| crystal | symmetry | case | theory | remark | result | experiment |
|---|---|---|---|---|---|---|
| VPd₂ | Immm | - | PET-MAD-S 1.6 (machine-learned potential) | - | B0 184 GPa | - |
| Ti₄GeC₂P | P6̄m2 | - | PBEsol+DMFT | - | largest local d moment surviving at long times in the paramagnet 0.070 μ_B; max. instantaneous d moment 1.558 μ_B; quasiparticle mass enhancement 1.106 | - |
| RbAlS₂ | Ama2 | - | DFT (r2SCAN) | - | cell volume per atom 31.7 Å³/atom | - |
| HfTiNb₄ | Amm2 | (1,1) superlattice | PET-OMat-S (machine-learned potential) | - | G_Hill 19.56 GPa; polycrystalline Young's modulus (Hill) 55.87 GPa; ω_max(Γ) of the simulation cell 210.6 cm⁻¹; isotropic Poisson ratio (VRH) 0.428; longitudinal sound speed in the polycrystalline material 4.212 km s⁻¹; transverse elastic wave velocity in the polycrystal 1.490 km s⁻¹ | - |
| La₂ZrTiSiGe | P222₁ | (1,1) superlattice | BEEF-vdW | - | density of states N(E) averaged over approximately EF ± 0.4 eV 1.274 states/eV per atom | - |
| ScInSe₂ | R3m | - | SG4 | - | density of states N(E) averaged over approximately EF ± 0.4 eV 0.149 states/eV per atom | - |
| SnPbO₂ | Pmm2 | (3,3) superlattice | HSE06+D3(BJ) | - | computed band-gap energy 0.58 eV | - |
| Cu₂PdAuSn₂ | I4mm | (1,1) superlattice | MACE-MPA-0 (machine-learned potential) | - | G_Hill 23.94 GPa; polycrystalline Young's modulus (Hill) 65.92 GPa; ω_max(Γ) of the simulation cell 175.5 cm⁻¹; isotropic Poisson ratio (VRH) 0.377; longitudinal sound speed in the polycrystalline material 3.441 km s⁻¹; transverse elastic wave velocity in the polycrystal 1.530 km s⁻¹ | - |
| NiCu₃ | I4/mmm | - | BLYP | doubtful: it includes the strain energy of another functional's geometry | formation energy per atom 0.04 eV/atom | - |
| Cr₂HfZrTa₂C₆ | Pmn2₁ | (2,2) superlattice | optPBE-vdW | not the ground state | magnetization M 0.34 μB per atom | - |
| TlRbLi₂TeSe | P4mm | (1,1) superlattice | CAM-B3LYP | - | computed band-gap energy 4.26 eV | - |
| Cr3Ge | Pm-3n | - | DFT-LDA | - | computed band-gap energy 0.00 eV | band gap = 0 eV (A15, a metal, no gap) |
| Hf₃Ti₃Al₂ | P2₁/m | (2,2) superlattice | DFT (r2SCAN) | - | density of states N(E) averaged over approximately EF ± 0.4 eV 0.839 states/eV per atom | - |
| CdTiAl₂ | P4/mmm | - | DFT (PBEsol) | - | formation energy per atom -0.26 eV/atom | - |
| Si2SnGe | P-4m2 | 3 + 3 superlattice | MACE-MPA-0 (machine-learned potential) | - | Debye characteristic temperature from elastic data 308.2 K | - |
| CsKCAs₂ | C2/m | (4,4) superlattice | DFT-LDA | doubtful | harmonic mean of the directional hole effective masses 1.108 m_0 | - |